Calculated properties

According to DFT (r2SCAN), Al3Fe8V5 (space group #221) has a maximum local magnetic moment of 1.35 μ_B, a magnetisation μ0M of 0.00 T and an absolute value of the spin polarization at EF of 0.0 %. According to r2SCAN+U+rVV10, TiRbCl3 (space group #15) has a maximum local magnetic moment of 1.48 μ_B, a magnetisation μ0M of 0.00 T and a lowest energy among non-FM spin configurations, referenced to FM of -95 meV per magnetic atom. According to r2SCAN+U, weberite-type GaNiNa2F7 has a maximum local magnetic moment of 1.74 μ_B, a magnetisation μ0M of 0.00 T and a lowest energy among non-FM spin configurations, referenced to FM of -6.3 meV per magnetic atom. According to r2SCAN+U, CrKCs2Cl6 (space group #225) (remark: the magnetic order is undecided) has a maximum local magnetic moment of 2.74 μ_B, a magnetisation μ0M of 0.00 T and a lowest energy among non-FM spin configurations, referenced to FM of 0.0 meV per magnetic atom. According to r2SCAN+U, Fe2CuLi7O10 (space group #2) has a maximum local magnetic moment of 2.55 μ_B, a magnetisation μ0M of 0.00 T and a lowest energy among non-FM spin configurations, referenced to FM of -17 meV per magnetic atom. At the DFT (r2SCAN) level, V4MnN5 (space group #63) shows a maximum local magnetic moment of 3.06 μ_B and a lowest energy among non-FM spin configurations, referenced to FM of -109.2 meV per magnetic atom. At the DFT-PBE level, IrRhEu2 (space group #38) shows a maximum local magnetic moment of 6.65 μ_B, a magnetisation μ0M of 1.53 T, an absolute value of the spin polarization at EF of 66 % and a lowest energy among non-FM spin configurations, referenced to FM of 22 meV per magnetic atom. At the DFT-PBE level, Fe5Ti (space group #216) shows a maximum local magnetic moment of 2.91 μ_B, a magnetisation μ0M of 1.56 T, an absolute value of the spin polarization at EF of 28 % and a lowest energy among non-FM spin configurations, referenced to FM of 123 meV per magnetic atom. According to r2SCAN+U+rVV10, Rb2MnPdCl6 (space group P4/mmm) has a maximum local magnetic moment of 4.40 μ_B, a magnetisation μ0M of 0.00 T, an absolute value of the spin polarization at EF of 0.0 % and a lowest energy among non-FM spin configurations, referenced to FM of -62 meV per magnetic atom. At the DFT (r2SCAN) level, U2PS (space group #15) shows a maximum local magnetic moment of 2.27 μ_B and an absolute value of the spin polarization at EF of 10 %. According to DFT (r2SCAN), Al2Co (space group #139) has a maximum local magnetic moment of 1.10 μ_B, a magnetisation μ0M of 0.30 T, an absolute value of the spin polarization at EF of 1 % and a lowest energy among non-FM spin configurations, referenced to FM of 16.5 meV per magnetic atom. At the DFT (r2SCAN) level, PtPdFe (space group #123) shows a maximum local magnetic moment of 3.55 μ_B, a magnetisation μ0M of 1.09 T, an absolute value of the spin polarization at EF of 34 % and a lowest energy among non-FM spin configurations, referenced to FM of 18 meV per magnetic atom.